{"compound": "the reaction HCO* → CO* + H* on Mo(321)", "method": "r²SCAN+rVV10//rev-vdW-DF2", "remark": "the same calculation in rev-vdW-DF2 missed its lab check", "Ea from the adsorbed reactant [eV]": 0.59}
{"compound": "*Hf(NH2)Cl2 → *Hf(NH2)Cl + *Cl on the Hf/N-terminated HfN(100) facet", "method": "optB88-vdW//rev-vdW-DF2", "remark": "the same calculation in rev-vdW-DF2 missed its lab check", "Ea from the adsorbed reactant [eV]": 0.27}
{"compound": "Si vacancy on the Pd-terminated (10-11) surface of Fe2P-type Pd2Si", "system": "ideal cut, lowest-energy termination", "method": "r²SCAN + transition-state theory with r²SCAN vibrations", "remark": "this method missed its lab check on pure metals' adatoms; the vibrations may not be converged with the k-points; a lower path may exist; a lower form of the defect may exist; the crystal distorts easily, so it may depend on the cell; may be far off, as the crystal is nearly unstable", "log₁₀(D∥ / cm² s⁻¹) of the defect at 300 °C, parallel to [010]": -13.9, "log10 [δ_sD_s (cm³/s)] along [010], 100 °C, stoichiometric compound": -33.9, "log10 [δ_sD_s (cm³/s)] along [010], 300 °C, stoichiometric compound": -24.9, "log10 [δ_sD_s (cm³/s)] along [010], 400 °C, stoichiometric compound": -22.3}
{"compound": "bare Pt(111)", "system": "one impact of a neutral 4 eV Xe atom, incident at 45° from the normal, on a line that passes 1.30 Å from Pt at the top and 0.93 Å from Pt at the top, slab at 0 K, depths below the host's highest atom, negative above it", "method": "r²SCAN molecular dynamics", "remark": "one trajectory, not a mean", "ΔE_pot(t = 436.2 fs) [eV]": 0.73, "ΔE_pot(t = 478.2 fs) [eV]": 0.89}
{"compound": "hydrogen-terminated Si(001)-2×1 surface, in-plane strain −1.5% (positive = tensile)", "system": "reaction Ge (second layer) + Si (top layer) → Ge (top layer) + Si (second layer) (direct exchange between the top two layers; the two bonded atoms swap places directly, with no adatom or vacancy to help), 2.29 nm² cell", "method": "HSE06-D3(BJ)//r²SCAN+rVV10 with a ωB97M-V cluster correction", "remark": "not checked against measurements", "reaction energy ΔE [eV]": 0.13}
{"compound": "heavily Al-doped Si3Ge (P-4m2) with 2.08% substitution on the Si sublattice (7.5×10²⁰ cm⁻³)", "system": "ordered alloy, periodic array of neutral dopants, site beside 2 Si and 2 Ge, at the undoped r2SCAN lattice, site symmetry mm2, no spin-orbit coupling", "method": "HSE06 on r²SCAN geometries", "remark": "not checked against measurements; another form is close in energy, and other methods may prefer it", "dopant scattering strength for holes 0.32 eV from the band edge at scattering vector 0.57 Å⁻¹, as rms matrix element times cell volume [eV Å³]": 86}
{"compound": "gas-phase reaction MoCp2H2 → MoCp2H + H", "method": "a collision-limit estimate on CCSD(T)//PBE0-D3(BJ)", "remark": "not checked against measurements", "upper bound on log10(k∞/s⁻¹) at 200 °C": -14.8, "upper bound on log10(k∞/s⁻¹) at 300 °C": -9.2, "upper bound on log10(k∞/s⁻¹) at 400 °C": -5.3}
{"compound": "cyclo[CH(CH2CH3)CH2CH2CH2CH2CH2]* + * → cyclo[C(CH2CH3)CH2CH2CH2CH2CH2]* + H* over Ru(0001)", "method": "RPBE//rev-vdW-DF2", "remark": "not checked against measurements", "energy of reaction with all species adsorbed separately [eV]": 0.65}
{"compound": "gaseous FeI", "system": "name: iron monoiodide", "method": "CCSD(T)//ωB97X-D3(BJ)", "remark": "not checked against measurements; probably a little low, as the bonds to iodine come out too short", "vertical detachment energy of the anion [eV]": 1.79}
{"compound": "aqueous deprotonation step [TeOF4(OH)]⁻ → [TeO2F4]²⁻ + H⁺", "method": "ωB97M-V/SMD//B3LYP-D4 with no outer waters and a literature proton hydration energy", "remark": "this method missed its lab check; the method's mean absolute error on like measurements is 4.1 log units", "pK_a at 25 °C": 6.1, "standard free energy of reaction (ΔG°_r, 25 °C) [kJ mol⁻¹]": 34.8}
{"compound": "rutile TiO2 with 2 Ti replaced by Zn and 2 oxygen vacancies in a supercell of 8 formula units", "system": "lowest arrangement found, stress-free, space group P1, the ideal rutile cell's axes a ≤ b", "method": "LDA", "remark": "not checked against measurements; the rutile cell is probably only metastable", "lattice parameter along the a axis [angstrom]": 4.550, "b-axis length [angstrom]": 4.603, "c-axis lattice constant [angstrom]": 2.984, "V per formula unit [Å^3]": 31.24, "maximum deviation of the cell angles from 90° [degrees]": 1.2}
{"compound": "6-atom Al cluster on the bare m-HfO2(-111) surface", "system": "lowest form found, unreacted with the surface", "method": "GGA-PBEsol", "remark": "the same calculation in r2SCAN+rVV10 missed its lab check; rests on an intact structure that is metastable against reacting with the surface", "energy gain per atom on clustering of isolated adatoms (positive if clustering is favorable) [eV]": 0.67, "E_detach (one atom to an isolated adatom) [eV]": 1.08}
{"compound": "Sn-doped β-Ga2O3 (C2/m, 2.5% of Ga sites substituted, 9.5×10²⁰ cm⁻³)", "system": "periodic array of neutral dopants, site beside 6 O, at the undoped r2SCAN lattice, site symmetry m", "method": "r²SCAN", "remark": "not checked against measurements", "mean nearest-neighbour distance of tin [angstrom]": 2.063, "d_min(Sn–NN) [angstrom]": 2.022, "d_max(Sn–NN) [angstrom]": 2.109, "off-site displacement of the tin atom [angstrom]": 0.02, "average nearest-neighbor distance of the replaced atom in the undoped crystal [angstrom]": 1.998}
{"compound": "amorphous indium-zinc oxide (1:5 In:Zn)", "system": "O atom (bonded to 1 In and 2 Zn; to 1 In and 3 Zn without the defect; 1.52 Å from the defect) at interstitial H (charge -1; as a hydroxyl; nearest metals Zn at 2.4 Å, Zn at 2.5 Å, Zn at 2.5 Å, Zn at 2.6 Å and Zn at 2.7 Å)", "method": "HSE06 on r²SCAN geometries", "remark": "such values missed their lab check; a learned potential made the glass; metals trap two of the electrons, and in HSE06 such forms are almost never as stable as charge +1; includes a lasting rearrangement of the glass; the sign means little, as η is near 1", "¹⁷O quadrupolar coupling constant C_Q [MHz]": -3.58}
{"compound": "pristine Cu(111)", "system": "C atom (bonded to 2 H, C and Ga; one of 3 alike) of intact adsorbed GaEt3, coverage 1.14 per nm²", "method": "RPBE ΔSCF on r²SCAN+rVV10 geometries", "remark": "its lab check passed, but had no case like this", "carbon 1s electron binding energy below the Fermi level after calibration against a single experimental peak [eV]": 283.05}
{"compound": "bare NiO(100)", "system": "reaction Ni* + Hacnac(g) → Ni(acnac)* + H* (on O) (acnac = 4-iminopent-2-en-2-olate) at a top Ni atom (originally bonded to 5 O), 1.38 nm² cell", "method": "r²SCAN+rVV10", "remark": "not checked against measurements", "reaction energy ΔE for taking up the ligand [eV]": -1.20}
{"compound": "the reaction ZnCl2* → ZnCl* + Cl* on Ni(111)", "method": "harmonic transition-state theory on r²SCAN+rVV10//rev-vdW-DF2", "remark": "the same calculation in rev-vdW-DF2 missed its lab check on barriers", "log10 of the forward rate coefficient in s⁻¹ at 200 °C": 12.0, "log10 of the forward rate coefficient in s⁻¹ at 300 °C": 12.1, "log10 of the forward rate coefficient in s⁻¹ at 400 °C": 12.1, "log10(k_rev/s⁻¹) at 300 °C, per site at unit coverages": 8.0, "common logarithm of the reaction probability per molecule striking the surface from the gas at 300 °C": 0.0}
{"compound": "antipolar orthorhombic (Pbca) ZrO2 with Ge on 3.12% of the cation sites", "system": "stress-free, one quasi-random Zr31GeO64 cell", "method": "r²SCAN", "remark": "not checked against measurements", "total energy relative to the ferroelectric orthorhombic phase (Pca21) [meV per formula unit]": 6.6}
{"compound": "β-Ga2O3", "space_group": "C2/m", "system": "C on O's site next to interstitial Ga, charge +1, on the Ga site with 4 O at 1.84 to 1.87 Å and the O site with 3 Ga at 1.84 to 1.94 Å, atom: Ga with 1 C at 1.82 Å, 3 O at 1.87 to 1.94 Å and 1 Ga at 2.52 Å, part of the defect", "method": "r²SCAN ΔSCF", "remark": "such values missed their lab check, which had only other elements", "Ga 2p core-level shift with respect to the site-averaged pristine bulk value [eV]": 0.05, "Ga 2p BE shift due to initial-state effects, relative to the pristine bulk value averaged over Ga sites [eV]": 0.58, "ΔEB(Ga 2p) due to final-state effects (vs. site-averaged Ga in the pristine host) [eV]": -0.53}
{"compound": "V single atom on pristine 1T-phase SnS2 monolayer, free-standing", "system": "at its deepest site", "method": "r²SCAN+rVV10", "atom–sheet distance, measured from the sheet's mid-plane [angstrom]": 0.06, "V Bader charge [e]": 1.44, "V magnetic moment (Hirshfeld) [μB]": 2.19, "total spin magnetic moment [μB]": 3, "shortest V–S interatomic distance [angstrom]": 2.44, "shortest V–Sn interatomic distance [angstrom]": 3.07}
{"compound": "gas-phase reaction SiI(CH3)3 → C2H6 + SiICH3", "method": "r²SCAN+rVV10//PBE0-D3(BJ)", "remark": "not checked against measurements", "reaction enthalpy ΔrH at T = 298 K [kJ mol⁻¹]": 255.9}
{"compound": "a single Cu adatom at a B step (with a triangular microfacet) of fcc Co(111)", "method": "RPBE", "remark": "the same calculation in r2SCAN+rVV10 missed its lab check on barriers", "activation energy for adatom hopping on the upper terrace [eV]": 0.054, "hopping activation energy along the base of the step [eV]": 0.269, "downhill hopping barrier across the step, from the upper edge [eV]": 0.492, "Schwoebel barrier for hopping over the step edge (descent saddle less terrace saddle) [eV]": 0.415, "Eex for descent of the step (from the upper edge) [eV]": 0.381, "EES (exchange), descent saddle relative to terrace saddle [eV]": 0.304}
{"compound": "O_i in amorphous InGaZnO4 with a low mass density of 5.53 g/cm³", "system": "at a site where it rests at charge 0 as a peroxide ion, with O bonded to Zn at 2.09 Å, In at 2.12 Å, and O bonded to Zn at 2.14 Å, In at 2.15 Å", "method": "r²SCAN", "remark": "a learned potential made the glass; not checked against measurements, and a related check on crystals missed; one site in one model", "E(0/2-) - E_VBM [eV]": 0.10}
{"compound": "the gas-phase dissociative electron attachment e⁻ + CrMe2 → CrMe + CH3⁻", "method": "r²SCAN-D4//ωB97X-D3(BJ)", "remark": "not checked against measurements", "thermodynamic threshold energy at 0 K [eV]": 2.06}